Calculated properties

According to HSE, the O-site N dopant in low-density a-InGaZnO4 (5.24 g/cc) (at an O site originally bonded to Ga at 1.82 Å, Ga at 1.89 Å, Zn at 2.03 Å, Fermi level at the conduction band minimum, against ½N2 and ½O2) (remark: a learned potential made the glass; not checked against measurements, and a related check on crystals missed; a single hole may be bound too weakly; one site in one model) has a formation energy (charge 0) of 4.67 eV. At the rev-vdW-DF2 level, atomic hydrogen adsorbed on rhodium (111) with CH2CHCH2 preadsorbed at 3.0 per nm² (1.01 nm² cell) (remark: this method missed its lab check on clean surfaces) shows a formation energy (against H2(g)) of -0.50 eV and a change in adsorption energy from the clean surface (positive if weaker) of 0.02 eV. At the HISS level, F on O's site in amorphous In-Ga-Zn oxide (In:Ga:Zn = 4:2:3) (at an O site originally bonded to Ga at 1.82 Å, Zn at 1.97 Å, Zn at 2.02 Å, In at 2.26 Å, Fermi level at the conduction band minimum, against ½F2 and ½O2) (remark: a learned potential made the glass; not checked against measurements; one site in one model) shows a formation energy (charge +1) of -0.57 eV and a formation energy (charge -1) of 0.80 eV. At the optB88-vdW//rev-vdW-DF2 level, IrF adsorbed on Ir(111) with an I precoverage of 2.9 nm⁻² (1.03 nm² cell) (remark: the same calculation in rev-vdW-DF2 missed its lab check on clean surfaces) shows a formation energy (against Ir(s), HF(g) and H2(g)) of 0.60 eV and a change in adsorption energy from the clean surface (positive if weaker) of 0.03 eV. At the HSE level, an interstitial O2 molecule in 3:1:2 amorphous In-Ga-Zn oxide (ratio In:Ga:Zn) (at a site beside a void where it rests at charge 0 as a triplet O2 molecule, with O bonded to no metal, and O bonded to no metal, Fermi level at the conduction band minimum, against O2 gas) (remark: a learned potential made the glass; not checked against measurements, and a related check on crystals missed; without dispersion; one site in one model) shows a formation energy (charge 0) of 1.72 eV. At the r²SCAN+rVV10//rev-vdW-DF2 level, cyclo[CH2CH2CH2CH2CH] adsorbed on Ni(111) (remark: the same calculation in rev-vdW-DF2 missed its lab check) shows a formation energy (against CH4(g) and H2(g)) of 3.96 eV. According to rev-vdW-DF2, AlH(Me-amd) on IrAl(110) terminated by both Al and Ir (Me-amd: N,N'-dimethylacetamidinate) (remark: this method missed its lab check; a bond is so stretched that an adsorbate may be little more than its pieces) has a formation energy (against Al(s), CH4(g), NH3(g) and H2(g)) of 0.67 eV. At the r²SCAN level, interstitial H near the interface of Hf0.5Zr0.5O2/SiO2 on Si(001) (1.0 Å into the Si from interface 1, the upper (001) face of Si against SiO2, bonded to 2 Si at charge +1, bonded to 1 Si at charge -1, Fermi level at the VBM of Si, against H2 molecules) (remark: one site in one model; not converged with the cell's size; its depth differs with its charge; not checked against measurements) shows a formation energy (charge -1) of 1.62 eV. According to HSE, oxygen vacancy near the a-ZrO2/a-Al2O3 interface (5.6 Å into the amorphous ZrO2 from interface 2, at a site bonded to 3 Zr, Fermi level at the VBM of amorphous ZrO2, against O2 molecules) (remark: one site in one model; a nearby site is lower; a lower state of another sort isn't counted; the defect moves or rebonds away from this site; includes a wider rearrangement of the stack; not converged with the cell's size; a lower structure may be missing; not checked against measurements) has a formation energy (charge +2) of -0.80 eV. According to optB88-vdW//rev-vdW-DF2, C2 adsorbed on Ni/Si-terminated NiSi(111) (remark: the same calculation in rev-vdW-DF2 missed its lab check) has a formation energy (against CH4(g) and H2(g)) of 3.57 eV. At the HSE level, N on O's site in amorphous In-Zn oxide (In:Zn = 1:5) (at an O site originally bonded to Zn at 1.96 Å, Zn at 1.99 Å, Zn at 2.01 Å, Zn at 2.09 Å, Fermi level at the conduction band minimum, against ½N2 and ½O2) (remark: a learned potential made the glass; not checked against measurements, and a related check on crystals missed; a single hole may be bound too weakly; one site in one model) shows a formation energy (charge 0) of 4.60 eV. At the HISS level, an interstitial N2 molecule in amorphous Ga-Zn oxide (Ga:Zn = 2:1) (at a site beside a void where it rests at charge 0 as an N2 molecule, with N bonded to no metal, and N bonded to Zn at 2.34 Å, Fermi level at the conduction band minimum, against N2 gas) (remark: a learned potential made the glass; not checked against measurements; without dispersion; one site in one model) shows a formation energy (charge 0) of 0.81 eV. According to HSE, N on O's site in amorphous In-Ga-Zn oxide (In:Ga:Zn = 1:1:4) (mean over sites, Fermi level at the conduction band minimum, against ½N2 and ½O2) (remark: a learned potential made the glass; not checked against measurements, and a related check on crystals missed) has a formation energy (charge +1) of 5.56 eV and a formation energy (charge -1) of 3.95 eV. According to RPBE//rev-vdW-DF2, Nb(CH3O)3 adsorbed on the Si-terminated NbSi2(10-12) surface (remark: the same calculation in rev-vdW-DF2 missed its lab check) has a formation energy (against Nb(s), CH4(g), H2O(g) and H2(g)) of 1.52 eV. According to r²SCAN, an interstitial N2 molecule in 2:3:1 amorphous In-Ga-Zn oxide (ratio In:Ga:Zn) (at a site beside a void where it rests at charge 0 as an N2 molecule, with N bonded to no metal, and N bonded to no metal, Fermi level at the conduction band minimum, against N2 gas) (remark: a learned potential made the glass; not checked against measurements; without dispersion; one site in one model) has a formation energy (charge 0) of 0.97 eV. According to r²SCAN+rVV10//rev-vdW-DF2, AlFI on Al/Co-terminated CoAl(110) (remark: the same calculation in rev-vdW-DF2 missed its lab check; a bond is so stretched that an adsorbate may be little more than its pieces; some starts fell apart, so it may be short-lived; the slab's lower magnetic state isn't used) has a formation energy (against Al(s), HF(g), HI(g) and H2(g)) of -5.16 eV. According to RPBE//rev-vdW-DF2, CH3C(CH2)NCHC on Ni-terminated δ-Ni2Si(100), indexed with b < a < c (remark: the same calculation in rev-vdW-DF2 missed its lab check; the surface itself rearranges) has a formation energy (against CH4(g), NH3(g) and H2(g)) of 7.72 eV. According to HSE06 (relaxed in HSE06), N-doped amorphous In-Ga-O (one N_O, In:Ga = 1:5) (at an O site originally bonded to Ga at 1.87 Å, Ga at 1.94 Å, In at 2.16 Å, Fermi level at the conduction band minimum, against ½N2 and ½O2) (remark: a learned potential made the glass; not checked against measurements, and a related check on crystals missed; one site in one model) has a formation energy (charge 0) of 4.52 eV and a formation energy (charge -1) of 2.86 eV. At the r²SCAN+rVV10//rev-vdW-DF2 level, Ru(hfac)(CO) adsorbed on Ru(0001) (hfac: hexafluoroacetylacetonate) (remark: the same calculation in rev-vdW-DF2 missed its lab check) shows a formation energy (against Ru(s), CH4(g), H2O(g), HF(g) and H2(g)) of 10.24 eV. According to rev-vdW-DF2, Al(N(CH3)2)(hfac) adsorbed on Al-terminated θ-CuAl2(001) (hfac: hexafluoroacetylacetonate) (remark: this method missed its lab check) has a formation energy (against Al(s), CH4(g), NH3(g), H2O(g), HF(g) and H2(g)) of 6.89 eV. According to optB88-vdW//rev-vdW-DF2, CH2CNCH2 adsorbed on the Al-terminated RuAl(100) surface (remark: the same calculation in rev-vdW-DF2 missed its lab check) has a formation energy (against CH4(g), NH3(g) and H2(g)) of 2.84 eV. According to HISS, H interstitial (H_i) near the interface, m-HfO2(001) on a-SiO2 (5.6 Å into the monoclinic HfO2 from interface 2, bonded to 1 O at charge +1, bonded to 3 Hf at charge -1, Fermi level at the VBM of monoclinic HfO2, against H2 molecules) (remark: one site in one model; not checked against measurements) has a formation energy (charge +1) of -3.28 eV. At the HSE level, interstitial H near the interface of amorphous Al2O3 on amorphous SiO2 (3.5 Å into the amorphous SiO2 from interface 2, bonded to 1 O at charge +1, bonded to 2 Al at charge -1, Fermi level at the VBM of amorphous Al2O3, against H2 molecules) (remark: one site in one model; not converged with the cell's size; its depth differs with its charge; not checked against measurements) shows a formation energy (charge +1) of -2.83 eV. According to rev-vdW-DF2, MoO2(NH)Br adsorbed on Mo/N-terminated β-Mo2N(001) (remark: this method missed its lab check; the program warned about an electronic state) has a formation energy (against Mo(s), HBr(g), NH3(g), H2O(g) and H2(g)) of -4.70 eV.